Simulation summary

With HSE06, we obtain for rhombohedral YIn3O6 [#146] (remark: doubtful: it includes the strain energy of another functional's geometry) an E_form of -2.12 eV per atom.

With HSE06, we obtain for triclinic CuHg2GaTeS3 [#1] an E_form of -0.43 eV per atom.

Calculations on LaYCd2 [Fm-3m] with WC (remark: doubtful: it includes the strain energy of another functional's geometry) yield an E_form of -0.32 eV per atom.

Calculations on trigonal Mg3Sn3S2Se4 [#164] with HSE06 (remark: doubtful: it includes the strain energy of another functional's geometry) yield an E_form of -0.87 eV per atom.

With PET-OMAD-S (machine-learned potential), we obtain for hexagonal ordered Cu3In0.5Al0.5 [#187] an E_form of -0.09 eV per atom.

With rev-vdW-DF2, we obtain for HfZrNbTe6 [P3m1] an E_form of -0.70 eV per atom.

With PBEsol, we obtain for rhombohedral AlB4As5 [#160] an E_form of 0.03 eV per atom.

With PBEsol, we obtain for trigonal YIn2GaN4 [#156] an E_form of -0.45 eV per atom.

With r2SCAN+D3(BJ), we obtain for LaOI [P4/nmm] an E_form of -3.26 eV per atom.

With PBEsol, we obtain for rhombohedral ordered In0.8Ga0.2N [#160] an E_form of -0.06 eV per atom.

With PBEsol, we obtain for rhombohedral ZrNiSi4 [#166] an E_form of -0.49 eV per atom.

Calculations on trigonal La3LuS6 [#156] with PBEsol yield an E_form of -2.11 eV per atom.

Calculations on Li2AgInCl6 [R3] with MACE-MPA-0 (machine-learned potential) yield an E_form of -1.36 eV per atom.

Calculations on BN [F-43m] with LDA yield an E_form of -1.57 eV per atom. In experiments on it, the formation enthalpy is -266.1 kJ/mol, or -1.379 eV/atom (cubic (c-BN), 298 K).

With PET-OMat-S (machine-learned potential), we obtain for tetragonal CaCuGe [#129] an E_form of -0.45 eV per atom.

With HSE06, we obtain for SrPtZn [P4/nmm] (remark: doubtful: it includes the strain energy of another functional's geometry) an E_form of -0.74 eV per atom.

With PBEsol, we obtain for monoclinic Sr2ZnGe3 [#8] an E_form of -0.47 eV per atom.

With r2SCAN, we obtain for monoclinic GaVO4 (gallium vanadate) [#12] an E_form of -2.31 eV per atom.

With SOGGA, we obtain for orthorhombic Ba2Br5 [#72] an E_form of -2.03 eV per atom.

Calculations on tetragonal LaNiRuSi2 [#119] with r2SCAN yield an E_form of -0.83 eV per atom.

Calculations on Ba2AuSb [Fm-3m] with vdW-DF2 yield an E_form of -1.16 eV per atom.

Calculations on orthorhombic TiNiAl4 [#38] with PBEsol yield an E_form of -0.38 eV per atom.

Calculations on orthorhombic Mg3PbSe4 [#47] with r2SCAN yield an E_form of -1.19 eV per atom.

With PBEsol, we obtain for hexagonal YZr3 [#187] an E_form of 0.06 eV per atom.